Q: What does HISS give for interstitial H near SiO<sub>2</sub> on polar Al<sub>0.25</sub>Ga<sub>0.75</sub>N faces (3.6 Å into the amorphous SiO2 from interface 1, the metal face, (0001), of Al0.25Ga0.75N against SiO2, bonded to 1 O at charge +1, bonded to 1 Si at charge -1) (remark: one site in one model; a metastable level in HSE06; the defect moves or rebonds away from this site; not converged with the cell's size; the same calculation in HSE06 missed its lab check)?
A: The thermodynamic charge transition level ε(0/-1) referenced to the Al<sub>0.25</sub>Ga<sub>0.75</sub>N valence band maximum is 1.98 eV.

Task: estimate the HISS result for Si on Ga's site with added H near the interface of Al2O3 on Al0.25Ga0.75N(0001) (3.4 Å into the Al0.25Ga0.75N from interface 1, the Ga face, (0001), of Al0.25Ga0.75N against Al2O3) (remark: one site in one model; the passivant doesn't stay bonded at the defect; the same calculation in HSE06 missed its lab check).
Answer: thermodynamic charge transition level ε(+2/0) referenced to the Al<sub>0.25</sub>Ga<sub>0.75</sub>N valence band maximum 3.13 eV

Q: What does TASK give for a •N≡Ga2Al dangling bond with an added F, near the interface of Si<sub>3</sub>N<sub>4</sub> on polar-face Al<sub>0.25</sub>Ga<sub>0.75</sub>N (1.1 Å into the Al0.25Ga0.75N from interface 2, the N face, (000-1), of Al0.25Ga0.75N against Si3N4) (remark: one site in one model; a metastable level in HSE06; a lower structure may be missing; the carrier is trapped on other atoms nearby; the same calculation in HSE06 missed its lab check)?
A: The thermodynamic charge transition level ε(+1/0) referenced to the Al<sub>0.25</sub>Ga<sub>0.75</sub>N valence band maximum is 0.89 eV.